Simulation summary

r²SCAN+rVV10 run on AgSn₂SbTe₄ (P2/m) finished: number of 4d electrons per silver atom in filled states = 9.9, DOS-weighted average of E − E_F over occupied Ag 4d states = -4.26 eV, number of 5s electrons per tin atom in filled states = 1.8, DOS-weighted average of E − E_F over occupied Sn 5s states = -6.46 eV, number of 5p electrons per tin atom in filled states = 2.0, number of 5s electrons per antimony atom in filled states = 1.9
r²SCAN+rVV10 run on KAgSbBr₅ (C2/c) finished: number of 3p electrons per potassium atom in filled states = 6.0, mean energy of the filled potassium 3p states measured from the valence band edge = -12.81 eV, number of 4d electrons per silver atom in filled states = 9.9, mean energy of the filled silver 4d states measured from the valence band edge = -2.19 eV, number of 5s electrons per antimony atom in filled states = 2.0, mean energy of the filled antimony 5s states measured from the valence band edge = -7.78 eV
r2SCAN run on La₂Pd₄AgAl₃ (P4̄m2) finished: number of 5d electrons per lanthanum atom in filled states = 2.0, DOS-weighted average of E − E_F over occupied La 5d states = -2.43 eV, number of 4f electrons per lanthanum atom in filled states = 0.2, DOS-weighted average of E − E_F over occupied La 4f states = -1.97 eV, number of 4d electrons per palladium atom in filled states = 9.3, DOS-weighted average of E − E_F over occupied Pd 4d states = -3.49 eV
r²SCAN+rVV10 run on C₁₀H₁₄CrN₂NaO₈ (C2/c) finished: number of 3d electrons per chromium atom in filled states = 4.2, mean energy of the filled chromium 3d states measured from the valence band edge = -1.72 eV, number of 2p electrons per carbon atom in filled states = 2.5, mean energy of the filled carbon 2p states measured from the valence band edge = -5.93 eV, number of 2p electrons per oxygen atom in filled states = 4.7, mean energy of the filled oxygen 2p states measured from the valence band edge = -3.74 eV